Calculated properties

monoclinic caesium tin chloride (space group No. 14), (001) face, 23.0 Å film
functional: LDA
remark: doubtful: it includes the strain energy of another functional's geometry
specific surface energy: 0.1 J m-2

Ti₇VSi₈ (space group No. 47), tantalum substituting for titanium (site 5 of 5), 1 in 14
functional: SCAN+rVV10
remark: doubtful: it includes the strain energy of another functional's geometry
substitutional energy: 0.7 eV

FePtPd6Ni8 (space group Cmmm)
functional: PBEsol
average volume per atom: 12 A^3/atom

Mo₂Br₇Cl (space group No. 8)
functional: HSE06
remark: doubtful: it includes the strain energy of another functional's geometry
formation energy referenced to the C2/m phases of MoBr₄ and MoCl₄: -3.843 meV per atom

Mg₄Pt₅Cu (space group No. 123), neutral magnesium vacancy (site 1 of 2), 40-atom cell
functional: PBEsol
remark: doubtful
N(E) within ~0.4 eV of EF: 0.305 states/eV per atom

RhCoPt2 (space group R-3m)
functional: PBEsol
lattice parameter a: 2.700 Å
c-axis lattice parameter: 26.02 Å
mass density: 16.75 g cm⁻³
mean nearest-neighbor separation: 2.620 Å
shortest interatomic distance d_min: 2.594 Å

HfCoGe (space group No. 190), manganese substituting for cobalt (next to 6 Ge and 3 Hf), 1 in 12
functional: PBEsol
lattice parameter a: 6.728 Å
c-axis lattice parameter: 6.751 Å
mean dopant-site bond length (CN = 9): 2.542 Å
relative change in volume per atom: 0.310 %

CoAg (space group P-3m1), Cd substituting for Ag, 1 in 18
functional: N12
N(E) within ~0.4 eV of EF: 0.789 states/eV per atom
electron spin polarization in an energy window around EF: -62.63 %
net spin magnetisation per cell: 28.99 μ_B
highest spin moment of any atom: 1.659 μ_B

rock-salt rubidium bromide (space group No. 225), iodine substituting for bromine, 1 in 16
functional: MS2
calculated largest energy gap near the Fermi level: 4.789 eV
calculated HOMO-LUMO gap: 4.789 eV
experiment: undoped RbBr (rocksalt, Fm-3m): band gap 7.4 eV

CrHfCN (space group No. 8), manganese substituting for chromium, 1 in 8
functional: r²SCAN
substitutional energy: 0.7 eV

NiCu2Al2 (space group R-3m), Li substituting for Ni, 1 in 7
functional: PBEsol+DMFT
largest local d moment surviving at long times in the paramagnet: 0.274 μ_B
maximum short-time (τ = 0) d-shell moment: 1.020 μ_B

AgAl₇ (space group No. 166), (11-20) face, 5.7 Å film
functional: PBEsol
vacuum work function: 4.3 eV